According to RPBE//rev-vdW-DF2, the reaction Al(CH3CH(CH2)CH3)2(CH3)* → Al(CH3CH(CH2)CH3)(CH3)* + CH3CH(CH2)CH3* on Al-terminated Al3Ti(110) has an energy of the transition state relative to the gas-phase reactant of 0.71 eV.
At the RPBE//rev-vdW-DF2 level, the reaction Ru(EtCp)2* → Ru(cyclo[C(CHCH3)CHCHCHCH])(EtCp)* + H* on Ru(0001) precovered with 3.8 NH per nm² (1.59 nm² surface supercell) (remark: any barrier to entering the layer is left out) shows an energy of the transition state relative to the gas-phase reactant of 2.04 eV.